DFT results

Formula & Case & Method & Mo-Br distance in the transition state (breaking bond) [Å] & Magnitude of the transition state's imaginary frequency (rigid slab) [cm-1] & Net Bader charge on the adsorbate in the transition state [e] & Zero-point correction to the forward barrier [eV] \\
\hline
MoBr₄* → MoBr₃* + Br* on Mo(110) precovered with 14.3 Zn/nm² & lateral cell area: 1.12 nm² & rev-vdW-DF2 & 3.74 & 34 & -1.17 & -0.01 \\
splitting of chemisorbed MoOBr₂ into adsorbed MoOBr and a bromine adatom on Si-terminated Mo₅Si₃(110) & - & rev-vdW-DF2 & 3.58 & 21 & -1.17 & -0.03 \\